Al2GeTe (space group I-42d), Mg-for-Al substitution; the study of a defect (r2SCAN+rVV10, against HSE06's band edges); energy of formation of the defect with the Fermi energy at the gap centre, in the growth limit that favours it 1.12 eV